DFT results

InLaSr$_{2}$Te$_{4}$ [P2/m, no. 10], selenium replacing tellurium (next to 2 In, 1 La and 3 Sr), 1 in 16 / r2SCAN+D3(BJ) (remark: doubtful: it includes the strain energy of another functional's geometry) / energy of substitution: -0.51 eV
Ga$_{3}$Zr$_{5}$ [P6$_{3}$/mcm, no. 193], hafnium replacing zirconium (8-fold site), 1 in 20 / hybrid DFT (HSE06) / electronic density of states near the Fermi level (within about 0.4 eV): 0.632 states/eV per atom
Na$_{3}$O$_{3}$SV [R3c, no. 161], chlorine replacing sulfur, 1 in 4 / CAM-B3LYP (remark: doubtful) / theoretical largest eigenvalue gap in the neighborhood of the Fermi level: 5.457 eV
BaCaPb [Pnma] / HSE12s / theoretical electronic band gap: 0.53 eV
As$_{2}$Rh$_{2}$Y [P4/nmm, no. 129], neutral vacancy on the yttrium sublattice, 30-atom cell / r2SCAN-L / electronic density of states near the Fermi level (within about 0.4 eV): 0.595 states/eV per atom
MoTa$_{2}$Ti [Immm, no. 71] / DFT (LDA) / electronic density of states near the Fermi level (within about 0.2 eV): 1.147 states/eV per atom / mean Fermi velocity ⟨v$_{F}$⟩: 3.943 10⁵ m/s
CuSn2As3 [Cc], (010) surface, 6.2 Å film / hybrid DFT (HSE06) / work function φ: 4.85 eV
IrRh$_{3}$(100) slab [I4/mmm, no. 139], 7.6 Å film / DFT (r2SCAN) / E$_{surf}$: 2.85 J/m^2
LaO$_{3}$Y [P$\bar{6}$m2, no. 187] / LAK / theoretical largest eigenvalue gap in the neighborhood of the Fermi level: 2.067 eV / theoretical HOMO-LUMO energy gap ΔE$_{HL}$: 2.067 eV
IrSnU [P$\bar{6}$2m, no. 189] / hybrid DFT (HSE06) / net spin moment: 0.70 μB/atom
Au$_{4}$LaMgZn$_{2}$ [R$\bar{3}$m, no. 166], lithium replacing magnesium, 1 in 4 / DFT (r2SCAN) / lattice parameter a: 4.467 Å / length of lattice vector c: 26.84 Å / mean dopant-site bond length (CN = 8): 2.695 Å / relative change in volume per atom: -0.980 %
La6Sn3O2 [I4/mmm] / DFT (r2SCAN) / lattice parameter a: 4.926 Å / length of lattice vector c: 26.54 Å / ρ: 6.300 g cm⁻³ / average nearest-neighbor distance: 2.723 Å / closest atom–atom distance: 2.438 Å
CuPt$_{7}$ [Fm$\bar{3}$m, no. 225], cadmium replacing copper, 1 in 4 / DFT (r2SCAN) / electronic density of states near the Fermi level (within about 0.4 eV): 1.075 states/eV per atom
Hf$_{3}$S$_{2}$Se$_{2}$Te$_{2}$ [C2, no. 5] / r2SCAN+D3(BJ) / CBM effective mass: 0.52 m_e
InLaMgSc [F$\bar{4}$3m, no. 216], neutral oxygen interstitial, 32-atom cell, from the pure elements / hybrid DFT (HSE06) (remark: doubtful: it includes the strain energy of another functional's geometry) / formation enthalpy: -4.46 eV
Fe5Pt3PdNi [P4mm], (110) surface, 7.5 Å film / hybrid DFT (HSE06) (remark: doubtful: it includes the strain energy of another functional's geometry) / E$_{surf}$: 1.92 J/m^2
Cl$_{4}$Cs$_{2}$F$_{2}$Se [I4/mmm, no. 139], neutral chlorine self-interstitial, 36-atom cell, from the pure elements / r2SCAN+D4 (remark: doubtful) / formation enthalpy: 1.02 eV
IrPt$_{3}$Sb$_{8}$ [R$\bar{3}$, no. 148] / r2SCAN+SOC / electronic density of states near the Fermi level (within about 0.4 eV): 0.366 states/eV per atom
In4Ga4P3As5 [P3m1], Sn substituting for P (next to 3 Ga and 1 In), 1 in 9 / SevenNet-l3i5 (machine-learned potential) / energy of substitution: 0.57 eV
La$_{3}$NiRh$_{2}$Sn$_{3}$ [P$\bar{6}$2m, no. 189] / PET-OMat-S (machine-learned potential) / average volume per atom: 22.9 A^3/atom
Ba$_{2}$CuO$_{4}$ [I4/mmm, no. 139], neutral hydrogen interstitial, 35-atom cell / hybrid DFT (HSE06) (remark: doubtful: the average over energy may be far from the value at the Fermi level itself, and can even change the other way) / electronic density of states near the Fermi level (within about 0.4 eV): 0.115 states/eV per atom
orthorhombic perovskite CaO$_{3}$V, gold replacing vanadium, 1 in 8 / DFT (PBEsol) / electronic density of states near the Fermi level (within about 0.4 eV): 0.307 states/eV per atom
UTi2O6 [C2/m], Bi substituting for Ti, 1 in 8 / DFT (r2SCAN) (remark: doubtful: it includes the strain energy of another functional's geometry) / energy of substitution: 6.53 eV
wurtzite BP(10$\bar{1}$0) slab, 8.3 Å film / DFT (r2SCAN) / average nearest-neighbor distance: 1.901 Å / slab thickness between the outermost nuclei: 6.465 Å / closest atom–atom distance: 1.825 Å